crystal	space group	system	functional	result
Mn3Sn2Ge(10-10)	#191	outermost layer half a layer of MnGe, subsurface Sn	r2SCAN	outward relaxation of surface Mn atoms relative to the slab center 0.14 Å; outward relaxation of surface Ge atoms relative to the slab center -0.08 Å
Na3AlH6(10-1)	#14	outermost layer H, subsurface H, H and Na3Al	r2SCAN	outward relaxation of surface H atoms relative to the slab center -0.10 Å
LiPd2Tl(001)	#139	outermost layer half a layer of LiTl, subsurface 2 Pd	r2SCAN	outward relaxation of surface Li atoms relative to the slab center -0.21 Å; outward relaxation of surface Tl atoms relative to the slab center -0.23 Å
Zr2TaC2(010)	#15	outermost layer half a layer of Zr, subsurface half a layer of Zr and ZrC2	r2SCAN	outward relaxation of surface Zr atoms relative to the slab center -0.21 Å